An O atom (neighbours Ga at 1.83 Å (which has 4 O), Ga at 1.93 Å (5 O), Zn at 1.95 Å (4 O)) in amorphous InGaZnO4 (cooled at 270 K/ps) (defect-free, quenched sample 4, 1 eV broadening, energy scale calibrated to ZnO's measured peak) was studied in LAK with a full core hole on r2SCAN geometries (remark: such values missed their lab check; a learned potential made the glass), where its O K-edge absorption onset at a cross section of 0.25 Mb equals 532.55 eV, its normalized first moment of the O K-edge XAS spectrum over 528–548 eV equals 538.44 eV and its energy of the sole O K-edge XANES peak equals 535.1 eV.

Within r2SCAN with a full core hole, an O atom (of a hydroxyl; neighbours Ga at 1.91 Å (which has 4 O), In at 2.22 Å (6 O), In at 2.27 Å (6 O); H at 0.994 Å; 0.99 Å from the defect) at interstitial H (charge +1; as a hydroxyl; nearest metals Ga at 2.3 Å, In at 2.6 Å, In at 2.8 Å, In at 3.0 Å and In at 3.0 Å) in amorphous oxide of In and Ga in the atomic ratio 3:1 (broadening width 1 eV, energies corrected to reproduce the experimental peak in ZnO) (remark: such values missed their lab check; a learned potential made the glass) is found to have an O K-edge absorption onset at a cross section of 0.25 Mb of 533.87 eV, a normalized first moment of the O K-edge XAS spectrum over 528–548 eV of 539.77 eV, an O K-edge XAS peak position (1st of 2 peaks) of 537.7 eV and an energy of the 2nd of 2 peaks in the O K-edge XANES of 539.7 eV.

Within r2SCAN with a full core hole, an O atom (neighbours Zn at 2.08 Å (which has 4 O), In at 2.14 Å (5 O), In at 2.15 Å (5 O), In at 2.28 Å (6 O); 2.69 Å from the defect) at an O vacancy (charge 0; the missing O was bonded to 2 In and 2 Zn; nearest metals In at 1.4 Å, Zn at 1.8 Å, Zn at 2.6 Å, In at 2.6 Å and Zn at 3.1 Å) in amorphous indium gallium zinc oxide with an atomic ratio of In:Ga:Zn = 5:1:3 (broadening width 1 eV, energies corrected to reproduce the experimental peak in ZnO) (remark: such values missed their lab check; a learned potential made the glass) is found to have an O K-edge absorption onset at a cross section of 0.25 Mb of 531.52 eV, a normalized first moment of the O K-edge XAS spectrum over 528–548 eV of 538.08 eV, an O K-edge XAS peak position (1st of 3 peaks) of 533.2 eV, an energy of the 2nd of 3 peaks in the O K-edge XANES of 535.8 eV and an energy of the 3rd of 3 absorption maxima at the oxygen K edge of 539.6 eV.

An O atom (of a hydroxyl; neighbours Zn at 1.97 Å (which has 4 O), In at 2.11 Å (6 O); H at 0.984 Å; 0.98 Å from the defect) at interstitial H (charge +1; as a hydroxyl; nearest metals Zn at 2.5 Å, In at 2.7 Å, Zn at 2.8 Å, Ga at 3.0 Å and Zn at 3.0 Å) in amorphous indium gallium zinc oxide with an atomic ratio of In:Ga:Zn = 1:3:2 (broadening width 1 eV, energies corrected to reproduce the experimental peak in ZnO) was studied in LAK with a full core hole on r2SCAN geometries (remark: such values missed their lab check; a learned potential made the glass), where its O K-edge absorption onset at a cross section of 0.25 Mb equals 533.63 eV, its normalized first moment of the O K-edge XAS spectrum over 528–548 eV equals 539.15 eV and its energy of the sole O K-edge XANES peak equals 538.7 eV.

An O atom (neighbours Ga at 1.83 Å (which has 4 O), Zn at 1.91 Å (4 O), Zn at 1.94 Å (4 O), Zn at 2.50 Å (5 O)) in amorphous In-Ga-Zn oxide (In:Ga:Zn = 1:1:2) (defect-free, quenched sample 1, rearranged to a lower form, 1 eV broadening, energy scale calibrated to ZnO's measured peak) was studied in r2SCAN with a full core hole (remark: such values missed their lab check; a learned potential made the glass), where its O K-edge absorption onset at a cross section of 0.25 Mb equals 532.52 eV, its normalized first moment of the O K-edge XAS spectrum over 528–548 eV equals 538.59 eV, its O K-edge XAS peak position (1st of 4 peaks) equals 534.6 eV, its energy of the 2nd of 4 peaks in the O K-edge XANES equals 536.6 eV, its energy of the 3rd of 4 absorption maxima at the oxygen K edge equals 544.0 eV and its E_peak (O K-edge XAS, peak 4 of 4) equals 547.2 eV.

Within r2SCAN with half a core hole, an O atom (neighbours Zn at 1.93 Å (which has 4 O), Zn at 1.97 Å (3 O), In at 2.18 Å (5 O), In at 2.34 Å (5 O); 2.77 Å from the defect) at an O vacancy (charge 0; the missing O was bonded to 2 In and 1 Zn; nearest metals Zn at 1.7 Å, In at 1.7 Å, In at 2.1 Å, In at 3.2 Å and In at 3.4 Å) in amorphous oxide of In and Zn in the atomic ratio 1:1 (broadening width 1 eV, energies corrected to reproduce the experimental peak in ZnO) (remark: such values missed their lab check; a learned potential made the glass) is found to have an O K-edge absorption onset at a cross section of 0.25 Mb of 531.24 eV, a normalized first moment of the O K-edge XAS spectrum over 528–548 eV of 538.52 eV, an O K-edge XAS peak position (1st of 3 peaks) of 533.4 eV, an energy of the 2nd of 3 peaks in the O K-edge XANES of 537.8 eV and an energy of the 3rd of 3 absorption maxima at the oxygen K edge of 543.2 eV.

Within LAK with a full core hole on r2SCAN geometries, an O atom (neighbours In at 2.11 Å (which has 6 O), In at 2.11 Å (6 O), In at 2.16 Å (6 O), In at 2.35 Å (6 O)) in non-crystalline In2O3 (pristine, quenched model 4, 1 eV broadening, energies calibrated against the measured ZnO peak) (remark: such values missed their lab check; a learned potential made the glass) is found to have an O K-edge absorption onset at a cross section of 0.25 Mb of 531.88 eV, a normalized first moment of the O K-edge XAS spectrum over 528–548 eV of 537.92 eV, an O K-edge XAS peak position (1st of 2 peaks) of 533.6 eV and an energy of the 2nd of 2 peaks in the O K-edge XANES of 538.4 eV.

An O atom (neighbours In at 2.09 Å (which has 5 O), In at 2.13 Å (4 O), Zn at 2.17 Å (4 O), In at 2.39 Å (5 O); 1.39 Å from the defect) at an O vacancy (charge +2; the missing O was bonded to 4 In; nearest metals In at 2.1 Å, In at 2.4 Å, In at 2.6 Å, In at 2.6 Å and Zn at 3.4 Å) in amorphous indium gallium zinc oxide with an atomic ratio of In:Ga:Zn = 10:1:1 (broadening width 1 eV, energies corrected to reproduce the experimental peak in ZnO) was studied in LAK with a full core hole on r2SCAN geometries (remark: such values missed their lab check; a learned potential made the glass), where its O K-edge absorption onset at a cross section of 0.25 Mb equals 531.59 eV, its normalized first moment of the O K-edge XAS spectrum over 528–548 eV equals 537.91 eV, its O K-edge XAS peak position (1st of 3 peaks) equals 532.9 eV, its energy of the 2nd of 3 peaks in the O K-edge XANES equals 537.7 eV and its energy of the 3rd of 3 absorption maxima at the oxygen K edge equals 542.8 eV.